crystal & symmetry & functional & remark & net magnetic moment μ [μB/atom] \\
\hline
cinnabar HgTe & P3121 & rVV10 & - & 0.00 \\
orthorhombic Li$_2$Sr$_3$Fe$_4$O$_{11}$ & Cmmm & r²SCAN+U & the magnetic order is undecided & 0.00 \\
triclinic CsNaCu$_6$S$_4$ & P$\bar{1}$ & DFT-r2SCAN & - & 0.00 \\
RbK2BO3 & Pmmn & DFT-r2SCAN & - & 0.00 \\
monoclinic SnPO$_4$ & C2 & r²SCAN+rVV10 & - & 0.00 \\
orthorhombic CrAsO$_4$ & Cmmm & r²SCAN+U & - & 0.00 \\
monoclinic AsCl$_7$ & P2$_1$/m & r²SCAN+rVV10 & - & 0.00 \\
tetragonal KWPN$_4$ & I$\bar{4}$ & DFT-PBE & - & 0.00 \\
tetragonal RbInH$_2$ & I4/m & DFT-r2SCAN & - & 0.00 \\
tetragonal CoZnAl$_2$ & P4$_2$/mnm & DFT-PBE & - & 0.00 \\
Rb2Co3O2(SO4)2 & C2/m & DFT-r2SCAN & - & 0.18 \\
orthorhombic HfOF$_2$ & Pnma & r²SCANh & - & 0.00 \\
Cs8Co5O14 & P321 & r²SCAN+U & the magnetic order is undecided & 0.19 \\
BaLa2Se4 & C2/m & HSEsol & - & 0.00 \\
rhombohedral AgPbCl$_3$ & R3c & r²SCAN+rVV10 & - & 0.00 \\
monoclinic LiYO$_2$ & - & DFT-PBE & - & 0.00 \\
triclinic NiFeO$_2$(OH)$_2$ & P1 & r²SCAN+rVV10 & - & 0.00 \\
HfPtSi & Pnma & DFT-PBE & - & 0.00 \\
orthorhombic Na$_2$MnBr$_4$ & Cmmm & r²SCAN+U & the magnetic order is undecided & 0.71 \\
cubic La$_5$Rh$_3$In$_2$ & I2$_1$3 & DFT-r2SCAN & - & 0.00 \\
orthorhombic Ta$_3$Co$_2$Si$_2$P & Cmcm & DFT-r2SCAN & - & 0.00 \\
cubic W$_3$Tc & Pm$\bar{3}$n & DFT-r2SCAN & - & 0.00 \\
U2Be & P6/mmm & DFT-r2SCAN & - & 0.00 \\
PtSnTe & Pca21 & r²SCAN+rVV10 & - & 0.00 \\